Simulation summary

r²SCAN run on nitrogen substituting for oxygen in amorphous indium gallium zinc oxide (In:Ga:Zn = 10:1:1), charge 0, with N bonded to Ga at 1.87 Å, Zn at 1.95 Å, In at 2.20 Å (remark: a learned potential made the glass) finished: Bader charge of that N = -1.13 e
r²SCAN run on N on O's site in amorphous InGaZnO4, charge 0, with N bonded to In at 2.09 Å, In at 2.10 Å, In at 2.15 Å (remark: a learned potential made the glass) finished: Bader charge of that N = -1.11 e
r²SCAN run on nitrogen substituting for oxygen in amorphous indium gallium zinc oxide (In:Ga:Zn = 3:2:1), in the 0 charge state, N bonding to Ga, Ga and In at 1.89, 1.92 and 2.34 Å, respectively (remark: a learned potential made the glass) finished: Bader charge of that N = -1.21 e
r²SCAN run on nitrogen substituting for oxygen in amorphous indium gallium zinc oxide (In:Ga:Zn = 1:1:2), in the 0 charge state, N bonding to Ga, Ga and Zn at 1.91, 1.94 and 1.96 Å, respectively (remark: a learned potential made the glass) finished: Bader charge of that N = -1.17 e
r²SCAN run on N on O's site in amorphous In2O3, charge 0, with N bonded to In at 2.13 Å, In at 2.13 Å, In at 2.22 Å, In at 2.34 Å (remark: a learned potential made the glass) finished: Bader charge of that N = -1.19 e
r²SCAN run on nitrogen substituting for oxygen in amorphous indium gallium zinc oxide (In:Ga:Zn = 2:1:2), net charge 0, bond distances: N-Zn 1.87 Å, N-In 2.14/2.20 Å (remark: a learned potential made the glass) finished: Bader charge of that N = -1.13 e
r²SCAN run on nitrogen substituting for oxygen in amorphous indium gallium zinc oxide (In:Ga:Zn = 3:1:2), charge 0, with N bonded to In at 2.12 Å, In at 2.17 Å, In at 2.17 Å, In at 2.46 Å (remark: a learned potential made the glass) finished: Bader charge of that N = -1.17 e
r²SCAN run on N on O's site in amorphous In-Ga oxide (In:Ga = 1:1), charge 0, with N bonded to Ga at 1.92 Å, Ga at 1.92 Å, In at 2.18 Å (remark: a learned potential made the glass) finished: Bader charge of that N = -1.17 e